formula; space group; system; theory; remark; result
carborundum; P6₃mc; primary Si recoil, 4H polytype, on one of the polytype's inequivalent sites, bonded to 4 C, 192-atom cell at 0 K, kicked along [0.83 -1 0.17 -0.06], 51° from pointing at a bonded neighbour, on a line that passes 0.6 Å from the C atom 3.6 Å ahead, one trajectory after a recoil of 51.4 eV; r²SCAN; not checked against measurements; trajectory maximum of E_pot − E_pot(perfect crystal) 40.76 eV
amorphous InGaZnO₄ with a surface OH density of 6.9 nm⁻²; -; "Cl atom (in Cl2HSi; bonded to Si; accepting an H bond from O; one of 2 alike) of reacted SiHCl3 (split into Cl2HSi (on O) and Cl (on Ga)), coverage 0.86 per nm²"; HSE06 ΔSCF on r2SCAN+rVV10 geometries; "not checked against measurements; one small patch, and a learned potential made the glass; the surface is metastable, as it has a lower form; other products may be lower"; Cl 2p3/2 core-electron binding energy shift (ΔCEBE) relative to Cl bound to Si in an isolated SiHCl₃ molecule -1.26 eV
dissociation of adsorbed PF₂O into adsorbed PF₂ and O on Co(0001); -; -; rev-vdW-DF2; not checked against measurements; ΔE_r (each adsorbed species calculated separately) 0.12 eV
Ru(C₂H₆O₂)(H₂O)₄³⁺ (aq); -; "octahedral, doublet, ligand bound by 2 alcohol OH, protonated at coordinated alcohol O ×2; ligand, in any protonation state: ethylene glycol"; ωB97M-V/SMD//B3LYP-D4 with no outer waters; -; "lowest Wiberg bond order from Ru to the ligand's alcohol OH 0.36; highest Wiberg bond order from Ru to the ligand's alcohol OH 0.41; Ru–O_w Wiberg bond index (min) 0.35; max Wiberg BO for Ru–aqua bonds 0.42"
α-quartz silicon dioxide; -; fluorine incorporated on the oxygen sublattice next to interstitial hydrogen, charge 0, C1 symmetry, local vibrational mode: the 2nd highest of 4, a bend or wag of H across its bond to Si, in a phonon gap; HSE06 at r2SCAN's lattice; its lab check passed, but had no case like this; ω_harm 939 cm-1
bilayer of GaSe-type Ga2SSe (Se-Ga-Ga-S from the bottom) on H-MoTe2 in AbA AbbA stacking; -; sites lettered from the bottom, anions in capitals, strained to a common lattice; LDA; not checked against measurements; "energy relative to AbA BccB stacking 70.20 meV per unit cell; interlayer spacing d (between the facing atomic planes) 3.972 Å; out-of-plane potential difference (top minus bottom, in vacuum) -216.2 mV"
Zr₂Sb; I4/mmm; r2SCAN structure; HSE06 + Boltzmann transport with a constant relaxation time; "the same calculation in r2SCAN missed its lab check on Hall coefficients for a constant mean free path; so anisotropic that a polycrystal's value can lie far from the mean"; "295 K ordinary Hall coeff. (low field, B along a, − for electrons, + for holes) 9.65 ×10⁻¹⁰ m³/C; 295 K low-field ordinary Hall coefficient (B along c, electrons negative, holes positive) 0.688 ×10⁻¹⁰ m³/C; direction-averaged ordinary low-field Hall coefficient R_H at 295 K (negative for electrons) 6.66 ×10⁻¹⁰ m³/C"
tungstic oxide; P2₁/c; niobium incorporated on the tungsten sublattice, with the pure elements as reservoirs; r2SCAN with HSE06 band edges; not checked against measurements; "formation energy ΔE_f with the Fermi level at the center of the bandgap -0.33 eV; most stable charge state with the Fermi level at midgap -1 e"
a-In–Ga–Zn–O with cation ratio In:Ga:Zn = 1:1:2; -; "In atom (neighbours O at 2.04, 2.06, 2.09, 2.21 and 2.42 Å; nearest metal Zn at 3.10 Å; 2.66 Å from the defect) at interstitial H (charge 0; as H on metal; nearest metals Zn at 1.7 Å, Zn at 2.3 Å, In at 2.7 Å, Ga at 2.7 Å and Zn at 3.0 Å)"; LAK on r2SCAN geometries; "a learned potential made the glass; this form is never the stable one in HSE06"; "s-channel spin population in the atom's projector augmented-wave sphere -0.003 electrons; p-projected spin density integrated over the atomic PAW sphere -0.003 electrons; d contribution to the atomic spin moment inside the PAW sphere 0.001 electrons"
unsupported (110) nanosheet comprising 8 cationic layers of m-Hf₀.₅Zr₀.₅O₂ (P21/c); -; Hf and Zr in alternate planes, with 2 × (O replaced by 2 F) on each face per 38 Å² cell; r2SCAN+rVV10; "not checked against measurements; the k-mesh can miss a band edge"; "E_EA from the bulk CB edge on the high-vacuum-level side of the film 5.45 eV; electron affinity E_vac − E_C (bulk E_C, lower of the two faces' vacuum levels) 5.38 eV"
the gas-phase reaction ZrCpH3 → ZrCpH2 + H; -; -; CCSD(T)//PBE0-D3(BJ); not checked against measurements; bond strength as the dissociation enthalpy at T = 298 K 309.9 kJ/mol
gaseous InMe2(iPr); -; name: isopropyldimethylindium; CCSD(T)//ωB97X-D3(BJ); not checked against measurements; "vertical IE 8.34 eV; adiabatic ionisation potential (AIP) 7.34 eV; adiabatic electron affinity 0.38 eV; anion vertical detachment energy 1.05 eV"